Within r²SCAN+rVV10 with HSE06 band edges, magnesium-site aluminum in ordered Mg0.5Cd0.5Te [I-42d] (growth conditions most conducive to defect formation) is found to have a formation energy with Fermi level in mid gap of 0.00 eV.
Within r²SCAN with HSE06 band edges, a missing strontium atom in Sr2Bi2O2S3 [C2/m] is found to have a zero phonon line (electron capture at charge +4) of 1.14 eV, a relaxation energy (electron capture at charge +4) of 0.51 eV, a mean phonon energy (electron capture at charge +4) of 25 meV, a lower bound on the Huang Rhys factor (electron capture at charge +4) of 20.2, a classical barrier to nonradiative capture (electron capture at charge +4) of 0.20 eV and an emission peak if radiative (electron capture at charge +4) of 0.63 eV.
Electron self-trapping in defect chalcopyrite ZnGa2Se4 was studied in r2SCAN meta-GGA (remark: no self-trapped carrier was found), where its trapping energy equals 0.00 eV.
Within DD-RSH-CAM, S on Zn's site in zinc-blende ZnS [F-43m] is found to have a zero phonon line (hole capture at charge -1) of 2.54 eV, a relaxation energy (hole capture at charge -1) of 1.47 eV, a mean phonon energy (hole capture at charge -1) of 13 meV, a lower bound on the Huang Rhys factor (hole capture at charge -1) of 113.5, a classical barrier to nonradiative capture (hole capture at charge -1) of 0.20 eV and an emission peak if radiative (hole capture at charge -1) of 1.07 eV.
Within r²SCAN with HSE06 band edges, Ge vacancy in Ag2BeGeSe4 [I-4] (remark: further charges may be stable) is found to have a transition level above valence band (+2/+1) of 0.42 eV, a transition level below conduction band (+2/+1) of 1.28 eV, a transition level above valence band (+1/0) of 0.54 eV, a transition level below conduction band (+1/0) of 1.16 eV, a transition level above valence band (0/-1) of 1.19 eV and a transition level below conduction band (0/-1) of 0.51 eV.
Within r2SCAN meta-GGA, the (10-10) face of BaAu5 [P6/mmm] (terminated by half a layer of Au, with 2 Au beneath and, on the other side, terminated by half a layer of Au, with BaAu beneath) is found to have a mean surface energy of 0.77 J/m² and a mean tensile surface stress averaged over directions of 0.8 N/m.
A missing sulfur atom in WSeS [P-6m2] was studied in r²SCAN+rVV10 with HSE06 band edges, where its transition level above valence band (0/-1) equals 0.95 eV and its transition level below conduction band (0/-1) equals 0.22 eV.
Within r²SCAN with HSE06 band edges, oxygen-site fluorine in brannerite-type MgV2O6 (Wyckoff 4i, x = 0.35, y = 0, z = 0.89, growth conditions giving the defect its lowest formation energy) is found to have a formation energy with Fermi level at valence band top (charge +1) of -2.11 eV and a formation energy with Fermi level at valence band top (charge 0) of 0.53 eV.